DFT results

Within PBEsol, polar orthorhombic (Pca21) ZrO2 with Se on 6.25% of the anion sites (stress-free, Zr32O60Se4 cell) is found to have an orientationally averaged static dielectric constant, clamped cell of 29.9, a low-frequency dielectric constant along [100], the long axis, at constant strain of 26.1, an ε_b at fixed strain (static) of 29.0 and an ε_cc(0) at fixed strain, c being the polar axis of 34.8.
The reaction O-H* + RuO4 → O-RuO3(OH)* at a full inhibitor layer of butylphosphonic acid (bound by BuPO3H2 + OH* → PC4H10O3* + H2O; 3.4 per nm²), less one molecule per cell, on amorphous SiO₂ surface with an OH density of 4.1 nm⁻² (1.45 nm² cell, gas at 10 Pa) was studied in transition-state theory on r2SCAN+rVV10 (remark: not checked against measurements; an unconfirmed saddle; one patch of a glass that a learned potential made; the product can fall back, so it assumes a further step that takes 1 s; the slab has a lower form; with estimated vibrations), where its log10(r_net / s⁻¹) per site at 150 °C, competing reactions neglected equals -20.4, its log10(r_net / s⁻¹) per site at 250 °C, competing reactions neglected equals -18.8 and its log10(r_net / s⁻¹) per site at 350 °C, competing reactions neglected equals -17.7.
Within LDA on r2SCAN+rVV10 geometries, a shorted capacitor of tetragonal (P4mm) PbZr0.5Ti0.5O3 (001) between Al(001) electrodes (17 cation planes thick, ending in PbO, ordered alloy, fcc Al strained to fit the film, abrupt single-domain model) (remark: not checked against measurements; an electrode reconstructed; a band edge may be pinned at the Fermi level) is found to have an internal electric field along the film normal (positive along the polarization) of -1.8 MV/cm.
Within rev-vdW-DF2 on r2SCAN+rVV10 geometries, the reaction Si-H + H2 → Si-H + H2 of one molecule with one Si-H bond in hydrogenated silicon nitride glass (SiN:H, H atomic fraction 20%) represented by Si₄₄N₆₂H₂₆ (mean over 3 typical bonds) (remark: the same calculation in r2SCAN+rVV10 missed its lab check on reaction energies; the glass is a bond-switching model; an exchange, so it measures only a rearrangement of the glass) is found to have an energy of reaction (referenced to the free gas and pristine glass, with the byproduct desorbed to the gas phase, negative when favorable) of 0.00 eV.